Simulation summary

Ru (P63/mmc), jump of one solute Mg atom into a neighboring Ru vacancy, 2.7 Å jump with fractional vector 1, 1, 0 / LAK + a wind-force scattering model (remark: the same calculation in r2SCAN missed its lab check; its sign is often wrong in transition metals) / electron-wind coefficient K, the wind's effective charge times the resistivity (negative if pushed along the electron flow) (current along the jump) 36 μΩ cm
tungsten (Im-3m, #229), exchange of a solute Sb atom with a neighboring W vacancy, jump vector (0.5, 0.5, 0.5) in fractional coordinates, jump length 2.74 Å / PBEsol + a wind-force scattering model (remark: the same calculation in r2SCAN missed its lab check; its sign is often wrong in transition metals) / electron-wind coefficient K, the wind's effective charge times the resistivity (negative if pushed along the electron flow) (current along the jump) 61 μΩ cm